First-principles data

* bare C54-TiSi2(001) versus methylated amorphous SiO2 (a model of SiOCH), with 2.8 Si-CH3 and 1.4 OH per nm², initial uptake of tricarbonyl(trimethylenemethane)ruthenium after the inhibitor bis(dimethylamino)dimethylsilane (100 Pa; a layer with a one-molecule gap in each cell wherever it stays, which leaves SiOCH with none), precursor pressure of 10 Pa: transition-state theory on rev-vdW-DF2//r2SCAN+rVV10 (no better than guessing on published processes) (remark: this method missed its lab check on sticking probabilities; first steps on ideal surfaces, not a film's selectivity; one patch of a glass that a learned potential made; the slab has a lower form; the slab may have a lower form; this approach missed its lab check on selectivity; uptake on SiOCH may be too low; uptake on TiSi2(001) may be too high) decimal log of the ratio of uptake rates on TiSi₂(001) and on SiOCH at 150 °C 11.3